Calculated properties

orthorhombic PdMnNi3 (Imm2, orthorhombic) was studied in PBEsol, where its density of states N(E) averaged over approximately EF ± 0.4 eV equals 1.379 states/eV per atom, its near-EF spin polarization equals -13.76 % and its maximum site-projected spin moment equals 3.210 μB.
monoclinic NbTi2Mo2S10 (Cm, monoclinic) was studied in HSE03, where its density of states N(E) averaged over approximately EF ± 0.4 eV equals 0.348 states/eV per atom.
Mg substituting for Ti in L12 TiAl3 (Pm-3m) (1 in 8) was studied in HSE06, where its density of states N(E) averaged over approximately EF ± 0.4 eV equals 0.418 states/eV per atom.
Within rev-vdW-DF2, a neutral Pd-on-Se antisite in Pd2Se3 (R-3c) (30-atom cell) is found to have a density of states N(E) averaged over approximately EF ± 0.4 eV of 0.538 states/eV per atom.
Within HSE06, monoclinic HfTi2SnS8 (C2/m, monoclinic) is found to have a density of states N(E) averaged over approximately EF ± 0.4 eV of 0.042 states/eV per atom.
A neutral Fe antisite on the Pd site (Fe_{Pd}) (next to 4 Hf and 8 Pd) in tetragonal HfFePd6 (P4/mmm, tetragonal) (32 atoms/cell) was studied in PBEsol, where its density of states N(E) averaged over approximately EF ± 0.4 eV equals 0.730 states/eV per atom, its near-EF spin polarization equals -49.52 %, its net spin magnetisation per cell equals 20.56 μB and its maximum site-projected spin moment equals 3.347 μB.
Within HSE06, C substituting for N (site 2 of 7) in HfZr4Ti2N7 (R3m) (14.3% C) is found to have a density of states N(E) averaged over approximately EF ± 0.4 eV of 0.284 states/eV per atom.
Ca substituting for Mg (Ca_{Mg}) (next to 2 Au, 4 Mg and 6 Pt) in monoclinic Mg6Pt5Au (P2/m, monoclinic) (site fraction 1/12) was studied in SOGGA11, where its density of states N(E) averaged over approximately EF ± 0.4 eV equals 0.257 states/eV per atom.
Zn substituting for Cu (Zn_{Cu}) in tetragonal SrCuIn3 (I4mm, tetragonal) (site fraction 1/5) was studied in PBEsol, where its density of states N(E) averaged over approximately EF ± 0.4 eV equals 0.383 states/eV per atom.
Within r²SCAN+rVV10+SOC, trigonal Sc7Hf2 (P-31m, trigonal) is found to have a density of states N(E) averaged over approximately EF ± 0.4 eV of 1.487 states/eV per atom.
Within r²SCAN, N substituting for C (N_{C}) in cubic Mn3SnC (Pm-3m, cubic) (site fraction 1/7) is found to have a density of states N(E) averaged over approximately EF ± 0.4 eV of 0.553 states/eV per atom, a near-EF spin polarization of -34.71 %, a net spin magnetisation per cell of 76.79 μB and a maximum site-projected spin moment of 3.502 μB.
A neutral vacancy on the Sr sublattice (V_{Sr}) in trigonal SrPdIn (P31m, trigonal) (27 atoms/cell) was studied in r²SCAN, where its density of states N(E) averaged over approximately EF ± 0.4 eV equals 0.513 states/eV per atom.
P substituting for C (P_{C}) (next to 3 Mo and 3 Ti) in monoclinic Ti5Mo3C2N2 (C2, monoclinic) (site fraction 1/6) was studied in r²SCAN, where its density of states N(E) averaged over approximately EF ± 0.4 eV equals 0.623 states/eV per atom.
Within r²SCAN-L, Ni substituting for Rh in Nb2IrRh (P4/mmm) (25% Ni) is found to have a density of states N(E) averaged over approximately EF ± 0.4 eV of 0.847 states/eV per atom.
SrNiSi (P213) was studied in HSEsol, where its density of states N(E) averaged over approximately EF ± 0.4 eV equals 0.211 states/eV per atom.
Hf substituting for Y (8-fold site) in Y10Ga3As3 (P-62m) (10% Hf) was studied in optB88-vdW, where its density of states N(E) averaged over approximately EF ± 0.4 eV equals 0.795 states/eV per atom.